First-principles data

RbWN2F [P4/mmm], neutral Rb vacancy, 30-atom cell / GGA-PBE / mean outward shift of the defect site's first shell of neighbours -0.011 Å / largest shift of a host atom 0.069 Å
monoclinic Ge2 Si1 [C2/m, #12], neutral Ge vacancy (next to 2 Ge and 2 Si), biaxial ε∥ = +0.5% in (001) ({311} in cubic indices), 36 atoms/cell / GGA-PBEsol / mean outward shift of the defect site's first shell of neighbours -0.247 Å / largest shift of a host atom 0.462 Å
orthorhombic ordered Ga0.2Al0.8As [Imm2, #44], neutral As vacancy (next to 4 Al), 30-atom host supercell / GGA-PBEsol / mean outward shift of the defect site's first shell of neighbours -0.295 Å / largest shift of a host atom 0.421 Å
trigonal ordered PtS0.5Se1.5 [P3m1, #156], neutral S vacancy, 24-atom host supercell / PBE+D3(BJ) / mean outward shift of the defect site's first shell of neighbours 0.044 Å / largest shift of a host atom 0.163 Å
Li [Im-3m], neutral Li vacancy, 32-atom cell / GGA-PBE / mean outward shift of the defect site's first shell of neighbours -0.176 Å / largest shift of a host atom 0.176 Å
monoclinic ordered Sn0.25Ge0.5Si0.25O2 [P2, #3], neutral O vacancy (site 4 of 4), 24-atom host supercell / GGA-PBEsol / mean outward shift of the defect site's first shell of neighbours -0.085 Å / largest shift of a host atom 0.306 Å
orthorhombic B4 Th1 Ti1 [Cmmm, #65], neutral B vacancy (site 1 of 3), 24-atom host supercell / r²SCAN / mean outward shift of the defect site's first shell of neighbours 0.213 Å / largest shift of a host atom 0.258 Å
δ-Al3Ni2 [P-3m1], neutral Ni vacancy, 30-atom cell / GGA-PBE / mean outward shift of the defect site's first shell of neighbours -0.006 Å / largest shift of a host atom 0.080 Å